Simulation summary

## Hf2Ir (Fd-3m)
PBEsol results
Poisson's ratio (Hill average): 0.373

## ZnIn5Ga4 (C2/m), (100) surface, 8.4 Å film
r2SCAN results
work function: 4.06 eV